Computed values

At the r2SCAN level, an In atom (bonded to 5 O; to 6 O without the defect; 3.96 Å from the defect) at an O vacancy with one H 4.0 Å away (charge -1; as H on metal; the missing O was bonded to 2 In and 1 Ga; the metals nearest to the vacant site are Zn at 1.7 Å, In at 2.0 Å, In at 2.5 Å, Zn at 3.0 Å and Ga at 3.5 Å) in amorphous phase of InGaZnO$_{4}$ (270 K/ps quench) (remark: such values missed their lab check, which had only other elements; a learned potential made the glass; it may ionize in a larger cell; metals trap two of the electrons, and in HSE06 such forms are almost never as stable as charge +1) shows a nuclear quadrupole interaction constant C_Q(¹¹⁵In) of -110 MHz and an EFG tensor asymmetry of 0.87. At the r2SCAN level, a Si dangling bond (Si_2O≡Si•) near the interface of the HfO$_{2}$/SiO$_{2}$ stack with Si(001) (model 2) (0.5 Å into the Si from interface 1, the upper (001) face of Si against SiO2, total charge 0, reaction: Si• + HCl → Si-Cl + H) (remark: one path at one site in one model; not checked against measurements) shows a forward activation energy of 0.53 eV, a reverse barrier of 0.41 eV and an energy of reaction (final minus initial state) of 0.12 eV. According to HISS, oxygen vacancy near the HfO$_{2}$/Ge(001) interface (0.4 Å into the amorphous HfO2 from interface 1, the upper (001) face of Ge against HfO2, at a site bonded to 2 Ge + 1 Hf) (remark: one site in one model; one charge is only metastable; includes a wider rearrangement of the stack; the carrier is trapped on other atoms nearby; the same calculation in HSE06 missed its lab check) has an E$_{t}$ − E$_{v}$ (+1/0), Ge of -0.26 eV. According to LAK on r²SCAN geometries, an O atom (bonded to 1 In and 3 Zn; 2.57 Å from the defect) at interstitial H (charge +1; as a hydroxyl; nearest metals Zn at 2.4 Å, Zn at 2.6 Å, Zn at 2.6 Å, Zn at 2.8 Å and Zn at 2.9 Å) in amorphous In-Zn-O with In:Zn = 1:5 (remark: such values missed their lab check; a learned potential made the glass; includes a lasting rearrangement of the glass) has an oxygen-17 quadrupolar coupling C_Q of 2.15 MHz. According to HSE06, Na$_{Dy}$ in cubic Dy$_{2}$O$_{3}$ (lattice site of multiplicity 8 and Wyckoff letter a, bonded to 6 O, bond lengths averaging 2.28 Å) has a d$_{NN}$(Na–O) at q = +2 of 2.17 Å, a sodium displacement from the lattice site in the +2 charge state of 0.60 Å, a d$_{NN}$(Na–O) at q = 0 of 2.18 Å, a sodium displacement from the lattice site in the 0 charge state of 0.36 Å, a d$_{NN}$(Na–O) at q = -1 of 2.35 Å and a sodium displacement from the lattice site in the -1 charge state of 0.12 Å. According to HSE06 on r²SCAN geometries, an O atom (bonded to 4 In; 3.56 Å from the defect) at an O vacancy holding two H (charge 0; as two H on metals; the missing O was bonded to 4 In; nearest metals In at 2.1 Å, In at 2.3 Å, In at 2.4 Å, In at 2.8 Å and Zn at 3.7 Å) in amorphous In-Zn-O with In:Zn = 2:1 (remark: such values missed their lab check; a learned potential made the glass) has an oxygen-17 quadrupolar coupling C_Q of 2.96 MHz. According to r²SCAN with HSE06 band edges, Pd$_{In}$ in Al$_{3}$As$_{4}$In (#215) (alloy with an ordered atomic arrangement) has a zero-phonon energy for electron capture at a centre of charge 0 of 1.20 eV, a Franck-Condon shift d$_{FC}$ for capture of an electron by a center of charge 0 of 0.17 eV, a ⟨ħω⟩ (e⁻ capture, initial q = 0) of 29 meV, a lower bound to the Huang-Rhys S factor for electron capture at a centre in charge state 0 of 6.0, a classical energy barrier to non-radiative electron capture by the defect in charge state 0 of 1.51 eV and a FWHM at 300 K of the luminescence from electron capture by a centre of charge 0 of 0.23 eV. According to r²SCAN with a full core hole, an O atom (neighbours Ga at 1.81 Å (which has 4 O), In at 2.07 Å (5 O), In at 2.13 Å (6 O); 3.73 Å from the defect) at an O vacancy (charge 0; the missing O was bonded to 2 In, 1 Ga and 1 Zn; nearest metals Ga at 1.5 Å, In at 2.1 Å, In at 2.6 Å, Zn at 2.9 Å and Zn at 3.0 Å) in a-In–Ga–Zn–O with cation ratio In:Ga:Zn = 3:2:1 (broadening of 1 eV, energy axis shifted so the ZnO peak matches experiment) (remark: not checked against measurements; a learned potential made the glass) has a X-ray absorption cross-section σ at O K-edge peak 1 of 2 of 0.80 Mb and a maximum cross-section σ$_{max}$ of O K-edge absorption peak 2 of 2 of 0.71 Mb. According to optB86b-vdW on r²SCAN geometries, Nb$_{i}$ in NW (#221) (remark: not checked against measurements) has a Nb defect formation energy (reference: elemental bulk Nb) of -0.96 eV. At the r²SCAN+rVV10 level, polar orthorhombic (Pca21) ZrO$_{2}$ with Ba on 6.25% of the cation sites and compensating vacancies on 3.12% of the O sites (epitaxially strained to the (111) plane of the polar phase at -2% biaxial strain, in its own lowest-energy orientation, single Zr$_{30}$Ba$_{2}$O$_{62}$ SQS) (remark: not checked against measurements) shows a short lattice constant of the pseudocubic cell of 5.016 Å, an intermediate pseudocubic lattice constant of 5.106 Å and a largest pseudocubic lattice parameter of 5.277 Å. According to HSE06 on r²SCAN+rVV10 geometries, magnesium-doped wurtzite ZnS (4.17% of cation sites) (stress-free, one Zn$_{46}$Mg$_{2}$S$_{48}$ SQS, homogeneous ferroelectric reversal along the path through the layered-hexagonal nonpolar reference) has a calculated bandgap energy (at the transition state) of 2.63 eV. According to r2SCAN, Y migration by the vacancy mechanism in Mo2C (Pbcn) (on Mo's site, paired with a vacancy of Mo, axes a < c < b, rich limits set by the pure elements or spontaneous vacancies, ignoring other compounds) (remark: this method missed its lab check; diffusion in real samples may be far faster) has a diffusion activation energy at the equilibrium vacancy concentration under Mo-rich conditions of 4.85 eV and a diffusion activation energy at the equilibrium vacancy concentration under C-rich conditions of 4.60 eV. At the r²SCAN+rVV10 level, the etch step *TiI2 + *I → TiI3(g) (the Ti is an adatom, and takes I from the terrace) on Ti(0001) bearing 3.4 terrace I per nm² (1.19 nm² supercell) (remark: r2SCAN+rVV10's magnetism here may be an artefact; the saddle may be that of another motion) shows a zero-point correction to the activation barrier of -0.01 eV. According to HSE06, interstitial oxygen close to the interface of o-HfO$_{2}$(100) with amorphous SiO$_{2}$ (0.1 Å into the orthorhombic HfO2 from interface 1, bonded to 4 Hf at charge +1, bonded to 3 Hf at charge -2, Fermi level at the VBM of orthorhombic HfO2, against O2 molecules) (remark: one site in one model; its depth differs with its charge; not checked against measurements) has a formation energy, charge state -1 of 4.54 eV and a formation energy, charge state -2 of 6.43 eV. At the PW6B95-D3(BJ)//ωB97X-D3(BJ) (ωB97X-V for some structures) level, the product complex of the gas-phase ligand exchange MnCp2 + AlCl3 → MnCpCl + AlCpCl2 (sextet) (remark: not checked against measurements; a ground state's spin is unsure) shows a 298 K enthalpy referenced to the isolated reactants of -138.2 kJ/mol. At the HISS level, Ni$_{Mg}$ in rocksalt MgO (spin magnetic moments of 2 and 1 μB in charge states 0 and -1, respectively) (remark: such values missed their lab check) shows a vertical photoluminescence energy for electron capture at charge 0 of 0.24 eV, a vertical defect-to-conduction-band transition energy, initial charge -1 of 3.21 eV, an E$_{em}$^vert (h⁺ capture, initial q = -1) of 4.60 eV and an E$_{opt}$ (vertical), hole photoionization to the valence band from charge 0 of 7.57 eV. According to PBEsol on rescaled r²SCAN geometries, an unsupported (110) film with a thickness of 1.21 nm, made of Rh (#225) (thickness: 9 atomic layers, adsorbate: N (ordered, top side only), coverage: 9.8 atoms/nm²) (remark: functionals differ widely on its moments) has a Fermi-level DOS normalized per conductor atom of 1.60 states/(eV atom). According to PBEsol on HSE06 geometries, the Au$_{Si}$–Mn$_{i}$ center in diamond cubic Si (charge -1, spin 5/2, about C3v symmetry, nucleus: Si with 3 Si at 2.32 Å and 1 Au at 2.33 Å, 4.84 Å from the atom with the most spin) (remark: not a gapped ground state in this method; sensitive to the k-mesh) has a net spin within the atom's Voronoi cell of 0.009 electrons. At the r²SCAN+rVV10 level, Au$_{i}$ in GaSb-I (remark: the spin is unsure; a lower state may be missing) shows a number of unpaired spins in charge state +1 of 0.0, a number of unpaired spins in charge state 0 of 1 and an Au site-projected magnetic moment inside the PAW augmentation sphere, defect charge 0 of 0.17 μ_B. According to LDA, Ga-substituted Pbca ZrO$_{2}$ (antipolar orthorhombic), Ga/(all cations) = 6.25%, compensating O vacancy site fraction = 1.56% (epitaxially strained to the (111) plane of the polar phase at -1% biaxial strain, in its own lowest-energy orientation, single Zr$_{30}$Ga$_{2}$O$_{63}$ SQS) (remark: not checked against measurements; the polar phase is strongly distorted) has an energy relative to the polar orthorhombic Pca2_1 film of 1.3 meV per formula unit. At the PBEsol ΔSCF on r²SCAN+rVV10 geometries level, a Cl atom (bonded to Hf, and to Hf of the surface) of intact adsorbed HfCl4 on amorphous HfO$_{2}$ surface with F at an areal density of 6.7 atoms/nm² (surface coverage 0.84 nm⁻²) (remark: not checked against measurements; one small patch, and a learned potential made the glass; the surface is metastable, as it has a lower form; a bond of the surface opens) shows an E$_{B}$(Cl 2p3/2) − E$_{B}$(Cl 2p3/2, Cl bonded to Hf in HfCl$_{4}$ gas) of -1.97 eV. At the DD-PBE0 on HSE06 geometries level, Cd$_{Si}$ in 4H-CSi (4H polytype, charge -1, spin 1/2, on the hexagonal site of Si, about C1 symmetry, nucleus: C with 3 Si at 1.84 to 1.85 Å and 1 Cd at 2.22 Å, with the most spin) shows a ¹³C isotropic hyperfine parameter a$_{iso}$ of 34.9 MHz, a dipolar part of the ¹³C hyperfine interaction, (A∥ − A$_{iso}$)/2 of 39.5 MHz and a net spin within the atom's Voronoi cell of 0.408 electrons. At the ωB97X-D3(BJ) level, the pre-reaction complex of the gas-phase protolysis RhF$_{6}$ + CH$_{3}$C(O)OH → Rh(CH$_{3}$C(O)O)F$_{5}$ + HF (on the quartet potential energy surface) shows a r(H–F) for the bond made in the reaction of 1.14 Å and a Mayer bond order for the hydrogen–fluorine bond established in the course of the reaction of 0.51. At the binary-encounter-Bethe (BEB) theory on G0W0 levels//ωB97X-D3(BJ) level, gaseous RuH (name: ruthenium monohydride) (remark: not checked against measurements) shows an electron collisional ionisation rate coefficient in a Maxwellian plasma with kT_e = 2 eV of 8.7e-16 m³/s, an electron collisional ionisation rate coefficient in a Maxwellian plasma with kT_e = 3 eV of 4.7e-15 m³/s, an electron collisional ionisation rate coefficient in a Maxwellian plasma with kT_e = 5 eV of 2.1e-14 m³/s and an electron collisional ionisation rate coefficient in a Maxwellian plasma with kT_e = 10 eV of 7.9e-14 m³/s. At the r2SCAN level, Zn2SnO4 (P4122) with W on 12.5% of the Sn sites (1.5×10²¹ cm⁻³) (periodic array of neutral dopants, at the undoped r2SCAN lattice, no spin-orbit coupling) (remark: not checked against measurements; dopant states pin the Fermi level, so the carrier count is an estimate) shows a penetration of the Fermi level into the rigid conduction band of the undoped host filled with as many electrons of 0.583 eV and a density of states at the Fermi energy for a rigid-band model of the pristine host with equal electron density of 9.3e+20 per eV per cm³. At the r²SCAN+rVV10 level, (Sr, Mo)-codoped t-HfO$_{2}$ (P42/nmc) with dopants on 3.12% and 3.12% of cation sites, respectively (unstressed, disorder represented by a single Hf$_{30}$SrMoO$_{64}$ quasirandom cell) (remark: the tetragonal cell is distorted, and is tetragonal only on average) shows an effective coordination number (ECN) of Sr of 7.8, a mean bond length around Sr of 2.428 Å, an effective coordination number (ECN) of Hf of 6.5, a mean bond length around Hf of 2.131 Å, an effective coordination number (ECN) of Mo of 4.0 and a mean bond length around Mo of 1.799 Å. According to RPBE on r²SCAN geometries, the recoil ejection of Mo from the surface of monolayer MoS$_{2}$ with Cl substituting for S at 1.4 per nm² (outward kick perpendicular to the surface on the Mo atom (5 Mo-S plus 1 Mo-Cl surface bonds, 1.77 Å below the top atom), 1.40 nm² supercell at 0 K) (remark: not checked against measurements) has an unrelaxed binding energy of Mo (cost of removal as a neutral atom, all atoms fixed) of 10.61 eV. At the ωB97X-D3(BJ) level, the reactant complex of the gas-phase protolysis TaHCp2Cl2 + HCl → TaCp2Cl3 + H2 (multiplicity = 1) shows a S − S(separated reactants) at 298 K and 1 bar of -134.4 J/(mol K) and a Hirshfeld charge of the first reactant fragment of 0.10 e. According to r2SCAN, interstitial I (I$_{i}$) diffusion in AlRu (#221) (at the energy minimum I displaces one Al atom and sits on its lattice site) (remark: not checked against measurements; the lowest interstitial has a host atom off its site, which may take a high barrier to reach; the small cell strains the interstitial, raising its energy; the small cell strains the saddle, raising its energy; reaching this path from the most stable site may cost more) has a 3D migration energy barrier E$_{m}$ without zero-point correction of 1.64 eV and a ZPE-corrected migration barrier for 3D diffusion of 1.63 eV. According to LC-ωPBE-D3(BJ)/SMD//B3LYP-D4 with no outer waters, the aqueous conversion of [Mn(SO4)2(H2O)4]²⁻ (octahedral, sextet, ligand bound by 2 sulfuryl O) to [Mn(SO4)2(H2O)3]²⁻ (octahedral, sextet, ligand bound by 3 sulfuryl O) (balanced by liquid water; ligand, in any protonation state: sulfate) (remark: not checked against measurements) has a standard ΔG at 25 °C of 2.9 kJ/mol. At the r2SCAN level, InAs (F-43m) (under a constant hydrostatic pressure of 8 GPa, in tension along [111], other stresses relaxed, stress and strain counted from the hydrostatic state) shows a d(In–As) of the most stretched bond at tensile strain ε = 0% of 2.552 Å, a d(In–As) of the most stretched bond at tensile strain ε = 1% of 2.559 Å, a d(In–As) of the most stretched bond at tensile strain ε = 2.5% of 2.571 Å, a d(In–As) of the most stretched bond at tensile strain ε = 5% of 2.595 Å, a d(In–As) of the most stretched bond at tensile strain ε = 7.5% of 2.624 Å and a d(In–As) of the most stretched bond at tensile strain ε = 10% of 2.658 Å. At the HSE06 level, Se$_{O}$ in bixbyite In$_{2}$O$_{3}$ (charge +1, spin 1/2, about C1 symmetry, nucleus: In with 6 O at 2.12 to 2.25 Å, 3.51 Å from the atom with the most spin) (remark: this charge is never the stable one; the isotropic part lacks core polarization) shows a ¹¹⁵In isotropic hyperfine constant of -53.4 MHz and an axial hyperfine parameter b for indium-115 (with A∥ = a + 2b) of -1.17 MHz.